Calculated properties

* Ga2AsSb(001)–Pd2Si interface: r2SCAN meta-GGA interface energy E_int 0.73 J m⁻²